Calculated properties

According to ωB97M-V without VV10//ωB97X-D3(BJ), gaseous Ru(OAc)2 (name: bis(acetato)ruthenium) has a permanent dipole moment of 0.15 D. At the r²SCAN+rVV10 level, the reaction OH(surface) + 1/2 Br2(g) → Br(surface) + 1/2 O2(g) + 1/2 H2(g) on hydroxylated m-HfO2(-111) (2.3 terminal and 2.3 bridging OH nm⁻²) after exchange of 0.8 OH nm⁻² for Br (1.31 nm² surface cell) (remark: not checked against measurements) shows a mean reaction energy between zero coverage and this coverage of 1.29 eV. According to r²SCAN+rVV10, the band of the rock of SiH3 bonded to O (mixed with the bend of OH bonded to two Al; the higher in wavenumber of 2 such; one mode per cell) at the reacting site after the step O-H* + SiH3(NSi2H6) → O-SiH3* + disilazane on hydroxylated α-Al2O3(0001) (15.3 bridging OH/nm²) (cell area 1.4 nm²) (remark: not checked against measurements; the product may have lower forms) has an out-of-plane IR intensity per cell of 0.0 km/mol. According to LAK + Landauer transport, the Σ3 (44-5)/(-2-27)[1-10] asymmetric tilt grain boundary in CsCl-type IrAl (remark: the same calculation in r2SCAN missed its lab check on pure metals' clean boundaries; may not be converged) has an areal resistance of 12.9 fΩ m², a 1 − T̄ for electrons incident from the (44-5) grain (T̄ = mean transmission probability) of 78.4 %, a 1 − T̄ for electrons incident from the (-2-27) grain (T̄ = mean transmission probability) of 78.5 % and a Landauer conductance per unit area of 0.06096 ×10¹⁵ S/m². At the DD-RSH-CAM level, zirconium incorporated on the calcium sublattice (Zr_Ca) in calcium fluoride (CaF2) (Fm-3m) shows a nearest-neighbour distance dNN of Zr (neighbour: F), charge +2 of 2.11 angstrom, a Zr off-site displacement, q = +2 of 0.00 angstrom, a nearest-neighbour distance dNN of Zr (neighbour: F), charge +1 of 2.21 angstrom and a Zr off-site displacement, q = +1 of 0.00 angstrom. At the optB88-vdW//r²SCAN+rVV10 level, the reaction [C4H4N]* + MoCl5 → Cl* + [C4H4N]MoCl4* at a full inhibitor layer of pyrrole (bound by pyrrole → C4H4N* + ½ H2; 4.6 per nm²) on bare Mo(110) (1.54 nm² cell) (remark: not checked against measurements; an unconfirmed saddle; the adsorbed precursor is ionized, so this holds only at about one per cell) shows a surface reaction barrier starting from the adsorbed state of 1.49 eV. At the HISS level, a substitutional chlorine impurity (Cl_O) in low-density (4.75 g cm⁻³) amorphous InGaZnO4 (original O-site coordination: 1 Ga + 2 In at 1.82, 2.06 and 2.11 Å, respectively) (remark: a learned potential made the glass; not checked against measurements; one site in one model; a lower form of another sort isn't counted) shows an energy of the oxygen vacancy filling reaction with half a molecule of Cl2 (defect charge 0 unfilled and +1 filled, Fermi level at the conduction band minimum, negative if favoured) of -1.30 eV and an energy of the oxygen vacancy filling reaction with half a molecule of Cl2 (defect charge +2 unfilled and +1 filled, Fermi level at the conduction band minimum, negative if favoured) of -2.14 eV. According to transition-state theory on r²SCAN+rVV10, the reaction O-H* + MoOF4 → O-MoF4(OH)* on OH-terminated wz-CoO(0001), 5.7 bridge-bonded OH per nm², a model for cobalt's native oxide (10 Pa gas pressure, 1.40 nm² cell) (remark: this method missed its lab check on sticking probabilities; a higher saddle may lie on the way; includes a rearrangement of the surface; its electronic state is in doubt; other bonds change too; the product can fall back, so it assumes a further step that takes 1 s; with estimated vibrations) has a log10 of the net rate per site in s⁻¹ at 150 °C, for this reaction in the absence of competing ones of -5.5, a log10 of the net rate per site in s⁻¹ at 250 °C, for this reaction in the absence of competing ones of -4.3, a log10 of the net rate per site in s⁻¹ at 350 °C, for this reaction in the absence of competing ones of -3.6 and a log10 of the net rate per site in s⁻¹ at 450 °C, for this reaction in the absence of competing ones of -3.0. At the transition-state theory on r²SCAN+rVV10 level, one Xe atom in SiO2 in a low-density amorphous state (single-cell bottleneck in a ring containing 10 silicon and 10 oxygen atoms, center-to-nearest-atom distance 2.88 Å in the pristine glass, closest approach 3.08 Å between Xe and O) (remark: not checked against measurements; the glass is a bond-switching model; may hold only below about 10^4 Pa; the top is approximate, as no saddle converged; uncertain by an order of magnitude or more; a real film may be far more permeable) shows a log10 permeability coefficient (mol m⁻¹ s⁻¹ Pa⁻¹) for that cell at 25 °C, dilute gas of -18.3. At the ωB97M-V/C-PCM//B3LYP-D4 with no outer waters level, the reaction of [Zr(OH)4(H2O)2] with H4SiO4 in water to give [Zr(H3SiO4)(OH)3(H2O)2] and H2O (ligand, in any protonation state: silicate) (remark: not checked against measurements, and ωB97M-V/SMD's mean absolute error on binding constants is 8.1 log units) shows a log Keq at 25 °C of 4.5. At the RPBE on rescaled rev-vdW-DF2 geometries level, interstitial H in the subsurface of Al/Sc-terminated Al3Sc(111) (1.1 H atoms/nm², lowest-energy site 2.15–4.3 Å below the surface) (remark: the same calculation in rev-vdW-DF2 missed its lab check on pure metals) shows a hydrogen absorption energy E_abs referenced to gas-phase 1/2 H2 (negative values are exothermic) of 0.59 eV and an energy relative to adsorbed H of 0.89 eV. According to BEEF-vdW on rescaled rev-vdW-DF2 geometries, a single S dopant replacing a host atom 4.2 Å under the Ru(0001) surface (remark: the same calculation in rev-vdW-DF2 missed its lab check on pure metals) has a substitution energy of S for Ru (S referenced to gas-phase H2S minus H2, Ru to solid Ru) of 1.97 eV.